GGA-PBEsol predicts that rock-salt rubidium bromide (+2% biaxial strain in the (001) plane) has a density of 3.304 g/cm³, a mean distance to the nearest neighbour of 3.407 Å, a shortest distance from Rb to its first shell of neighbours of 3.407 Å, a longest distance from Rb to its first shell of neighbours of 3.492 Å and a strain normal to the (001) plane of -0.485 %. In the lab, unstrained RbBr (Fm-3m) shows a density of 3.358 g/cm³ (273 K).

GGA-PBEsol gives Hf4VC5 in I4/mmm a density of 11.82 g/cm³, a mean distance to the nearest neighbour of 2.193 Å, a lattice constant a of 3.210 Å, a lattice constant c of 22.48 Å and a mean distance from the V site to its 6 nearest neighbours of 2.218 Å.